According to DFT (r2SCAN), Y₃SbSe₂ (Immm) has a volume of 25.9 Å³ per atom.